When AuC$_2$N$_2$Na (space group R-3, #148) (-1% biaxial strain parallel to (0001)) is calculated with DFT (PBEsol), the conduction-band effective mass is 0.18 m₀.